First-principles data

Within HISS, a Si dangling bond (backed by three O) near the interface of SiO2 on the polar faces of 4H-SiC (4.6 Å into the amorphous SiO2 from interface 1, the Si face, (0001), of 4H-SiC against SiO2, total charge 0, reaction: Si-H + H2S → Si-SH + H2) (remark: one path at one site in one model; an end point may not be fully relaxed; the path dips below its end; the products have a lower arrangement; not checked against measurements) is found to have a relative energy of the final state (zero = neutral passivated site alone + H2S gas) of 0.24 eV.